First-principles data

CdMg3S2Te2 (Pm), +0.75% biaxial strain in the (001) plane by LMBJ -> theoretical band gap 2.20 eV